First-principles data

| Compound | Space group | System | Theory | Remark | Result |
|---|---|---|---|---|---|
| CuMoSe4 | P-1 | P-1 order with 0% unlike pairs | r2SCAN meta-GGA | doubtful: this method may have relaxed the cell to another structure than the given one | density of states within about 0.4 eV of the Fermi level 0.504 states/eV per atom |
| Pt4Ni3 | R3 | no spin | BLYP | - | density of states within about 0.4 eV of the Fermi level 1.889 states/eV per atom |
| hexagonal Sc3TiC2 | P63/mmc | external pressure of 6 GPa | LAK | - | density of states within about 0.4 eV of the Fermi level 0.522 states/eV per atom; spin polarisation near the Fermi level -24.47 %; largest spin moment on one atom 1.689 μB |
| monoclinic AgZnTe2 | Cm | - | BEEF-vdW | - | density of states within about 0.4 eV of the Fermi level 0.499 states/eV per atom |